DFT results

Task: estimate the r2SCAN+rVV10 result for polar orthorhombic Hf$_{0.5}$Zr$_{0.5}$O$_{2}$ (space group Pca2_1) with 6.25% of the cations replaced by Y and 3.12% of the anions replaced by Cl (zero stress, single Hf$_{15}$Zr$_{15}$Y$_{2}$O$_{62}$Cl$_{2}$ SQS, single domain, axis 1 ∥ long axis, axis 3 ∥ P (fluorite reference)) (remark: not checked against measurements).
Answer: C$_{44}$ 86 GPa, C$_{55}$ 89 GPa and C$_{66}$ 121 GPa

Q: What does optB88-vdW//rev-vdW-DF2 give for SiF$_{4}$ adsorbed on the silicon-terminated (112) face of tetragonal WSi$_{2}$ already covered with 9.6 fluorine atoms per square nanometer (cell cross-section 1.24 nm^2) (remark: the same calculation in rev-vdW-DF2 missed its lab check on clean surfaces; the surface itself rearranges; may include a further rebuilding of the surface)?
A: The ΔE$_{ads}$ (negative for stable adsorption) is -0.43 eV and the change in adsorption energy relative to the clean surface (positive = weaker binding) is -0.15 eV.

Task: estimate the HSE06 result for In substituting for La in hexagonal lanthanum sesquioxide (remark: r2SCAN misplaces the host's 4f levels; the host's gap may be too narrow).
Answer: (0/2-) level relative to the valence band maximum 3.56 eV and (0/2-) level's depth below the conduction band minimum 1.67 eV

Task: estimate the HSE06 on r2SCAN+rVV10 geometries result for Ca-Zr co-doped wurtzite Al$_{0.75}$Sc$_{0.25}$N with 8.33% Ca and 8.33% Zr on the cation sites (zero stress, single Al$_{28}$Sc$_{12}$Zr$_{4}$Ca$_{4}$N$_{48}$ SQS, homogeneous polarization switching via the nonpolar h-BN-like phase).
Answer: calculated electronic band gap (at the transition state) 2.5 eV

Q: What does r2SCAN+rVV10 give for a C atom (in CH3; bonded to 3 H, and to Zn of the surface) of reacted GaMe3 (split into C2H6Ga (on F and O) and CH3 (on Zn)) on fluorinated wurtzite ZnO(10$\bar{1}$0) (F coverage 11.9 nm⁻²) (adsorbed at a surface density of 0.75 × 10¹⁴ per cm²) (remark: the surface is metastable, as it has a lower form; other products may be lower)?
A: The r(C-H) is 1.09 Å, the adsorbate–surface C–Zn bond length is 1.90 Å and the z coordinate relative to the highest non-hydrogen atom of the slab without adsorbate is 1.2 Å.

Task: estimate the r2SCAN+rVV10 result for the reaction O-H* + O-Ta(NtBu)(NMe2)2* → (O)2Ta(NtBu)(NMe2)* + HNMe2 (later ligand exchange; following O-H* + Ta(NtBu)(NMe2)3 → O-Ta(NtBu)(NMe2)2* + HNMe2; the grafted Ta is bonded to one O of the surface) on a-SiO$_{2}$ (4.1 OH/nm²) (slab area 1.45 nm² per cell) (remark: this method missed its lab check on barriers; may be largely strain; one patch of a glass that a learned potential made).
Answer: energy barrier 0.41 eV, reverse barrier from the adsorbed products 0.80 eV and overall ΔE‡ including the desorption step (greatest rise from any state to any that follows it) 0.80 eV

Q: What does LAK on r2SCAN geometries give for an O atom (bonded to 2 Ga and 1 Zn; 3.41 Å from the defect) at an O vacancy with one H 3.5 Å away (charge -1; as H on metal; the missing O was bonded to 1 In and 3 Zn; the metals nearest to the vacant site are In at 1.6 Å, In at 1.8 Å, Zn at 2.0 Å, Zn at 3.6 Å and In at 3.9 Å) in amorphous InGaZnO4 (cooled at 270 K/ps) (remark: such values missed their lab check; a learned potential made the glass; metals trap two of the electrons, and in HSE06 such forms are almost never as stable as charge +1; includes a lasting rearrangement of the glass)?
A: The ¹⁷O quadrupolar coupling constant C_Q is 5.32 MHz.

Q: What does PBEsol give for a single Sn adatom at a close-packed step of Mo(110)?
A: The relative energy of the lower-edge step site (terrace = 0) is -0.748 eV.

Task: estimate the PBEsol on HSE06 geometries result for a pair made of B substituting for Si and Mg substituting for Si in beta-trisilicon tetranitride (charge -2, spin 1/2, about Cs symmetry, nucleus: Si with 4 N at 1.72 to 1.74 Å, 3.36 Å from the atom with the most spin, mean of 2 alike).
Answer: ∫(ρ↑ − ρ↓) dV over the atom's Voronoi cell 0.001 electrons

Task: estimate the r2SCAN result for an O atom (bonded to 3 In and 1 Ga; 2.79 Å from the defect) at an O vacancy holding one H (charge +1; as H on metal; the missing O was bonded to 2 In and 1 Ga; nearest metals Ga at 1.9 Å, In at 2.1 Å, In at 2.2 Å, In at 3.4 Å and In at 3.6 Å) in amorphous In-Ga oxide (In:Ga = 2:1) (remark: not checked against measurements; a learned potential made the glass; without the cell's charged background, about 0.2 eV higher per unit of positive charge; with the core hole its sign may differ).
Answer: initial-state O 1s binding energy relative to the average for oxygen in the defect-free film 0.68 eV and initial-state oxygen 1s core-electron binding energy minus that of the same atom without the defect 0.18 eV

Q: What does harmonic transition-state theory on RPBE//rev-vdW-DF2 give for the reaction CH3OH* → CH2OH* + H* on Rh(211) precovered with 9.4 CO per nm² (1.07 nm² cell) (remark: the barrier may be far too high, as the path may not begin at the reactant's lowest pose)?
A: The log10 of the site-normalized backward rate constant in s⁻¹ at unit coverages, 300 °C is 13.1.

Task: estimate the RPBE at r2SCAN's lattice result for a pair made of Si substituting for Al and a vacancy on the Al sublattice in cubic aluminium arsenide (charge 0, Cs symmetry, atom: the defect's Si, with 4 As as neighbours) (remark: the ground state's spin is unsure).
Answer: highest local vibrational mode (LVM) frequency with only this atom allowed to move (64-site supercell, single-k-point sampling) 352 cm⁻¹

Task: estimate the RPBE ΔSCF on r2SCAN+rVV10 geometries result for a Br atom (bonded to Ti of the surface) of reacted SiBr4 (split into Br3Si (on Ti) and Br (on Ti)) on bare TiN(100) (coverage 0.86 per nm²) (remark: not checked against measurements; other products may be lower).
Answer: BE(Br 3d5/2) + Φ(adsorbate-free surface) − BE(Br 3d5/2, Br bonded to Si in SiBr$_{4}$ gas) -5.46 eV

Q: What does r2SCAN give for He migration by the interstitial mechanism in Ta in Im-3m (at the highest saddle for diffusion in three dimensions, He next to 3 Ta)?
A: The lower He vibrational frequency ħω normal to the jump path in a rigid host lattice is 80 meV and the vibrational quantum of He for the higher of two modes orthogonal to the reaction coordinate (rigid host) is 80 meV.

Task: estimate the PBEsol ΔSCF on r2SCAN+rVV10 geometries result for an F atom (in C4F5; bonded to C; F-C 1.30 Å) of reacted hexafluorobutadiene (split into F (on Ir) and C4F5 (on Ir and O)) on Ir(111), with a quarter layer of O in fcc hollows (2×2) (coverage 0.98 per nm²) (remark: not checked against measurements; other products may be lower).
Answer: E$_{B}$(F 1s) plus adsorbate-free surface work function, minus E$_{B}$ of F bonded to C in gaseous C$_{4}$F$_{6}$ (F–C 1.31 Å) -2.33 eV

Task: estimate the ωB97M-V/SMD//B3LYP-D4 result for the aqueous cleavage of the Al-N bond of Al(OH)2(H2O)-NH2 (a cluster model of AlN) by OH⁻ (3 further explicit waters, etchant at 1 mol/L, hydrolysis) (remark: this method missed its lab check; the metal has fewer neighbors than in many solids, so may react far more easily than its film; the metal may hold too few waters; ωB97M-V's barriers on metals are below measured ones).
Answer: Gibbs energy of activation at 25 °C taken as the largest increase from the reactants or any preceding minimum 3.9 kJ mol⁻¹ and decadic logarithm of the Eyring–Polanyi rate per bond in s⁻¹ at 25 °C with etchant at 1 mol dm⁻³ 12.1

Q: What does RPBE//rev-vdW-DF2 give for the reaction RuCp2* → Ru(Cp)* + (Cp)* on Al-terminated RuAl(100) precovered with 22.3 Ru per nm² (cell cross-section 1.61 nm^2) (remark: an adsorbate's ring lies on the surface, and has nearly left its metal; it may split as it lands; the program warned about an electronic state; the search may have missed a lower arrangement of the layer)?
A: The activation energy from the adsorbed reactant is 0.04 eV.

Task: estimate the RPBE ΔSCF on r2SCAN+rVV10 geometries result for a Cl atom (bonded to 3 Co of the surface; one of 2 alike) of reacted SOCl2 (split into S (on Co), O (on Co) and 2 × Cl (on Co)) on clean Co(0001) surface (adsorbed at a surface density of 1.19 × 10¹⁴ per cm²) (remark: other products may be lower).
Answer: E$_{B}$(Cl 2p3/2) (E$_{F}$ = 0, calibrated to one experimental line) 198.63 eV

Task: estimate the optB86b-vdW result for few-layer MoS$_{2}$ (5 layers, stacked AbA CaC AbA CaC AbA) (registry given bottom first, anions in caps) (remark: not checked against measurements; this method probably binds layers somewhat too strongly).
Answer: binding energy per interface between layers 25.22 meV Å⁻²

Task: estimate the r2SCAN result for Cu at the coincidence interface of Mo(110) with Si-terminated 3C-SiC(111) (one solute atom per 0.84 nm², matched at 6:5 surface cells, rotated by 19.5°, SiC strained by 2.3% and 0.2%) (remark: this method missed its lab check; an idealized interface, with no sites tried inside the SiC).
Answer: Rice-Wang change in cleavage work per impurity atom (negative when embrittling), impurity left on the Mo side of the cleaved interface -0.76 eV and ΔW$_{sep}$ (solute on the Mo fracture surface) -0.14 J/m²

Q: What does r2SCAN give for an O atom (bonded to 1 In, 2 Ga and 1 Zn; 3.72 Å from the defect) at interstitial H (charge +1; as a hydroxyl; nearest metals Zn at 2.3 Å, Zn at 2.5 Å, In at 2.6 Å, In at 2.8 Å and In at 2.8 Å) in non-crystalline In–Ga–Zn oxide with [In]:[Ga]:[Zn] = 3:1:1 (remark: not checked against measurements; a learned potential made the glass; includes a lasting rearrangement of the glass; without the cell's charged background, about 0.2 eV higher per unit of positive charge; with the core hole its sign may differ)?
A: The initial-state O 1s binding energy relative to the average for oxygen in the defect-free film is 0.56 eV and the initial-state oxygen 1s core-electron binding energy minus that of the same atom without the defect is 0.15 eV.

Q: What does HSE06 ΔSCF on r2SCAN+rVV10 geometries give for a C atom (in C5H12CuNO; bonded to 3 H and C) of the adsorbed product of the step Si-H* + Cu(dmap)2 → Si-Cu(dmap)* + Hdmap (dmap = 1-dimethylamino-2-propoxo) on Si(100)-(2×1), with one H on each dimer atom (coverage 0.85 per nm²) (remark: not checked against measurements; the product may have lower forms)?
A: The C 1s CLS relative to C coordinated to 4 H in an isolated CH$_{4}$ molecule is -1.70 eV.

Q: What does HSE06-D3//r2SCAN+rVV10 give for InMe3 adsorbed on AlN(10-10), with one F on each top Al and one H on each top N (undissociated, 1.08 molecules/nm²) (remark: not checked against measurements)?
A: The binding energy to the surface (negative if bound) is -0.84 eV.

Q: What does r2SCAN-D4/SMD//B3LYP-D4 give for the aqueous cleavage of the Ge-Ge bond of Ge(GeH3)(OH)2-GeH3 (a cluster model of germanium) by OH⁻ (1 further explicit water, etchant at 1 mol/L, associative path) (remark: this method missed its lab check; with so few waters the separated reactants lie too high, so the etchant seems too reactive)?
A: The Gibbs free energy of the reactant complex relative to the separated reactants at 25 °C is -18.4 kJ mol⁻¹, the Gibbs free energy of the first transition state (Ge-O bond formation and H transfer) relative to the separated reactants at 25 °C is 7.8 kJ mol⁻¹, the ΔG(INT1, adduct) at 25 °C relative to separated reactants is 3.1 kJ mol⁻¹, the ΔG‡ of TS2 (Ge–Ge scission, 25 °C) measured from the separated reactants is 23.9 kJ mol⁻¹, the ΔG(separated reactants → Int2) at 25 °C, with the bond cleaved and a new substituent on the central atom is 16.1 kJ mol⁻¹ and the G$_{rel}$ of the 3rd TS (H transfer, T = 25 °C, zero at separated reactants) is 32.2 kJ mol⁻¹.